Zr2TaAl [P4/mmm]
functional: DFT (r2SCAN)
quadrupole coupling size (Ta): 1197 MHz
highest NQR line (Ta): 257 MHz
field gradient Vzz (Al): -0.94 ×10²¹ V/m²
field gradient's asymmetry (Al): 0.00
quadrupole coupling size (Al): 3.33 MHz
highest NQR line (Al): 0.999 MHz